Computed values

Calculations on Ti_Bi in Bi2MoO6 [Aea2] with the study of a defect in HSE06 (with r2SCAN's lattice and size correction) yield a defect's donor level by HSE06, below the conduction-band bottom of 0.31 eV and a defect's deepest level by HSE06, from the nearer band edge of 0.31 eV.

Calculations on Ti_Lu in X2-lutetium oxyorthosilicate with the study of a defect in HSE06 (with r2SCAN's lattice and size correction) yield a defect's donor level by HSE06, below the conduction-band bottom of 2.84 eV, a defect's acceptor level by HSE06, above the valence-band top of 5.42 eV and a defect's deepest level by HSE06, from the nearer band edge of 2.84 eV.

Calculations on Co_i in Ho3ONSe2 [C2/m] with the study of a defect in HSE06 (with r2SCAN's lattice and size correction) (remark: 4f levels left out) yield a defect's donor level by HSE06, below the conduction-band bottom of 0.39 eV and a defect's deepest level by HSE06, from the nearer band edge of 1.46 eV.

Calculations on Bi_Sn in Ti3Sn2O10 [Cmm2] with the study of a defect in HSE06 (with r2SCAN's lattice and size correction) yield a defect's donor level by HSE06, below the conduction-band bottom of 1.68 eV, a defect's acceptor level by HSE06, above the valence-band top of 1.76 eV and a defect's deepest level by HSE06, from the nearer band edge of 1.68 eV.

With the study of a defect in HSE06 (with r2SCAN's lattice and size correction), we obtain for Ce_La in high-temperature La2WO6 a defect's donor level by HSE06, below the conduction-band bottom of 1.86 eV, a defect's acceptor level by HSE06, above the valence-band top of 3.84 eV and a defect's deepest level by HSE06, from the nearer band edge of 1.86 eV.

With a hydrogen-like model (on r2SCAN's band mass), we obtain for La_i in LaSeS [P2_1/c] (remark: a hydrogen-like estimate) a defect's donor level by HSE06, below the conduction-band bottom of 0.01 eV.

With the study of a defect in HSE06 (with r2SCAN's lattice and size correction), we obtain for Ni_Cd in Cd2OS [I-42d] a defect's donor level by HSE06, below the conduction-band bottom of 1.08 eV and a defect's deepest level by HSE06, from the nearer band edge of 0.25 eV.

Calculations on Se_Te in skippenite (Bi2TeSe2) [R-3m] with the study of a defect in HSE06 (with r2SCAN+rVV10's lattice and size correction) yield a defect's donor level by HSE06, below the conduction-band bottom of 1.07 eV and a defect's deepest level by HSE06, from the nearer band edge of 0.09 eV.

Calculations on Al on C's site in CdC2O2N2H6I2 [P-1] with the study of a defect in HSE06 (with r2SCAN+rVV10's lattice and size correction) yield a defect's donor level by HSE06, below the conduction-band bottom of 1.65 eV, a defect's acceptor level by HSE06, above the valence-band top of 3.02 eV and a defect's deepest level by HSE06, from the nearer band edge of 1.65 eV.

Calculations on Ni on Be's site in BeZnSi2P4 [I-4] with the study of a defect in HSE06 (with r2SCAN's lattice and size correction) yield a defect's donor level by HSE06, below the conduction-band bottom of 1.92 eV, a defect's acceptor level by HSE06, above the valence-band top of 1.08 eV and a defect's deepest level by HSE06, from the nearer band edge of 0.88 eV.

With the study of a defect in HSE06 (with r2SCAN's lattice and size correction), we obtain for Li_i in ilmenite-type lithium niobate a defect's donor level by HSE06, below the conduction-band bottom of 1.00 eV, a defect's acceptor level by HSE06, above the valence-band top of 4.62 eV and a defect's deepest level by HSE06, from the nearer band edge of 1.00 eV.

Calculations on Cr_Te in smirnite (Bi2O2(TeO3)) with the study of a defect in HSE06 (with r2SCAN+rVV10's lattice and size correction) yield a defect's donor level by HSE06, below the conduction-band bottom of 0.98 eV, a defect's acceptor level by HSE06, above the valence-band top of 2.31 eV and a defect's deepest level by HSE06, from the nearer band edge of 1.38 eV.

With the study of a defect in HSE06 (with r2SCAN+rVV10's lattice and size correction), we obtain for Ti_Cd in Cd2SnSiAs4 [I-4] a defect's donor level by HSE06, below the conduction-band bottom of 0.27 eV and a defect's deepest level by HSE06, from the nearer band edge of 0.27 eV.

Calculations on interstitial As in realgar (As4S4) [P21/c] with the study of a defect in HSE06 (with r2SCAN+rVV10's lattice and size correction) yield a defect's donor level by HSE06, below the conduction-band bottom of 1.57 eV, a defect's acceptor level by HSE06, above the valence-band top of 1.17 eV and a defect's deepest level by HSE06, from the nearer band edge of 1.17 eV.

With the study of a defect in HSE06 (with r2SCAN+rVV10's lattice and size correction), we obtain for interstitial Se in Ag2MgGeSe4 [I-4] a defect's donor level by HSE06, below the conduction-band bottom of 1.41 eV and a defect's deepest level by HSE06, from the nearer band edge of 0.27 eV.

With the study of a defect in HSE06 (with r2SCAN's lattice and size correction), we obtain for Fe_Be in CdBeSe2 [Pna2_1] a defect's donor level by HSE06, below the conduction-band bottom of 2.29 eV and a defect's deepest level by HSE06, from the nearer band edge of 0.51 eV.

With the study of a defect in HSE06 (with r2SCAN's lattice and size correction), we obtain for Te_Si in beta-silicon nitride [P6_3/m] a defect's donor level by HSE06, below the conduction-band bottom of 4.22 eV, a defect's acceptor level by HSE06, above the valence-band top of 3.57 eV and a defect's deepest level by HSE06, from the nearer band edge of 2.20 eV.

Calculations on Mn on Bi's site in Bi3ScS6 [R-3] with the study of a defect in HSE06 (with r2SCAN+rVV10's lattice and size correction) yield a defect's donor level by HSE06, below the conduction-band bottom of 1.74 eV, a defect's acceptor level by HSE06, above the valence-band top of 0.65 eV and a defect's deepest level by HSE06, from the nearer band edge of 0.65 eV.

Calculations on Li_i in cubic cerium dioxide with the study of a defect in HSE06 (with r2SCAN's lattice and size correction) yield a defect's donor level by HSE06, below the conduction-band bottom of 0.41 eV and a defect's deepest level by HSE06, from the nearer band edge of 0.41 eV.

With the study of a defect in HSE06 (with r2SCAN's lattice and size correction), we obtain for Rh_Zn in ZnMo2O7 [P2_1] a defect's donor level by HSE06, below the conduction-band bottom of 2.70 eV, a defect's acceptor level by HSE06, above the valence-band top of 4.50 eV and a defect's deepest level by HSE06, from the nearer band edge of 2.37 eV.

Calculations on Nb_Ge in Be2Ge2As3P [C2] with the study of a defect in HSE06 (with r2SCAN's lattice and size correction) yield a defect's donor level by HSE06, below the conduction-band bottom of 1.26 eV, a defect's acceptor level by HSE06, above the valence-band top of 0.89 eV and a defect's deepest level by HSE06, from the nearer band edge of 0.43 eV.

With the study of a defect in HSE06 (with r2SCAN's lattice and size correction), we obtain for H_i in Y2O2(O2) [C2/m] a defect's donor level by HSE06, below the conduction-band bottom of 3.67 eV, a defect's acceptor level by HSE06, above the valence-band top of 1.98 eV, a defect's deepest level by HSE06, from the nearer band edge of 1.98 eV and a formation energy of interstitial H⁺ at the valence-band top, from H2 gas, by HSE06 of -1.23 eV.

With a hydrogen-like model (on r2SCAN's band mass), we obtain for Sc_Mg in MgZnO2 [P3m1] (remark: a hydrogen-like estimate) a defect's donor level by HSE06, below the conduction-band bottom of 0.08 eV and a defect's deepest level by HSE06, from the nearer band edge of 0.08 eV.

Calculations on Na on Sc's site in scheelite-type ScVO4 [I41/a] with the study of a defect in HSE06 (with r2SCAN's lattice and size correction) yield a defect's donor level by HSE06, below the conduction-band bottom of 3.52 eV, a defect's acceptor level by HSE06, above the valence-band top of 1.21 eV and a defect's deepest level by HSE06, from the nearer band edge of 1.21 eV.

Calculations on Hg on Se's site in Hg3CdSe4 [Pmn21] with a hydrogen-like model (on r2SCAN+rVV10's band mass) (remark: a hydrogen-like estimate) yield a defect's donor level by HSE06, below the conduction-band bottom of 0.00 eV and a defect's deepest level by HSE06, from the nearer band edge of 0.01 eV.

Calculations on As_C in fluoranil [P2_1/c] with the study of a defect in HSE06 (with r2SCAN+rVV10's lattice and size correction) yield a defect's donor level by HSE06, below the conduction-band bottom of 2.42 eV and a defect's deepest level by HSE06, from the nearer band edge of 0.41 eV.

With the study of a defect in HSE06 (with r2SCAN's lattice and size correction), we obtain for As_Zn in ZnBe3Te4 [P-43m] a defect's donor level by HSE06, below the conduction-band bottom of 1.22 eV, a defect's acceptor level by HSE06, above the valence-band top of 1.87 eV and a defect's deepest level by HSE06, from the nearer band edge of 1.22 eV.

Calculations on Sn_Al in LaAl3O6 [C2/c] with the study of a defect in HSE06 (with r2SCAN's lattice and size correction) yield a defect's donor level by HSE06, below the conduction-band bottom of 2.33 eV, a defect's acceptor level by HSE06, above the valence-band top of 3.38 eV and a defect's deepest level by HSE06, from the nearer band edge of 2.33 eV.

With a hydrogen-like model (on r2SCAN+rVV10's band mass), we obtain for H_i in MgHg2CdS4 [I-42m] (remark: a hydrogen-like estimate) a defect's donor level by HSE06, below the conduction-band bottom of 0.01 eV and a defect's deepest level by HSE06, from the nearer band edge of 0.01 eV.

Calculations on Ge_Bi in BaBi2O4 [C2/m] with the study of a defect in HSE06 (with r2SCAN+rVV10's lattice and size correction) yield a defect's donor level by HSE06, below the conduction-band bottom of 1.31 eV, a defect's acceptor level by HSE06, above the valence-band top of 2.46 eV and a defect's deepest level by HSE06, from the nearer band edge of 1.31 eV.

With a hydrogen-like model (on r2SCAN+rVV10's band mass), we obtain for I_Te in Ge4Te3Se [R3m] (remark: a hydrogen-like estimate) a defect's donor level by HSE06, below the conduction-band bottom of 0.00 eV and a defect's deepest level by HSE06, from the nearer band edge of 0.00 eV.

Calculations on Rb_Ca in Ca5Ge3O11 [P-1] with the study of a defect in HSE06 (with r2SCAN's lattice and size correction) yield a defect's donor level by HSE06, below the conduction-band bottom of 4.16 eV, a defect's acceptor level by HSE06, above the valence-band top of 1.07 eV and a defect's deepest level by HSE06, from the nearer band edge of 1.07 eV.